DFT results

| formula | space group | theory | result | observed |
|---|---|---|---|---|
| SrC2 | P-6m2 | DFT-PBEsol | density 3.35 g/cm³; energy above competing phases 257 meV/atom | SrC2 (tetragonal, I4/mmm): density 3.2 g/cm³ |
| intermetallic Sc₆MnNi | Pnma, No. 62 | DFT (r2SCAN) | density 3.73 g/cm³; energy above competing phases 59 meV/atom; cohesive energy 4.10 eV/atom; states at Fermi level 1.17 per eV per atom | - |
| gold tungsten selenide (AuWSe₃) | P2₁/m, No. 11 | r²SCAN+rVV10 | density 8.86 g/cm³; energy above competing phases 50 meV/atom; cohesive energy 4.42 eV/atom | - |
| manganese germanide (Mn₄Ge) | I4/m, No. 87 | DFT (r2SCAN) | density 6.82 g/cm³; energy above competing phases -14 meV/atom; cohesive energy 3.49 eV/atom; states at Fermi level 0.44 per eV per atom | - |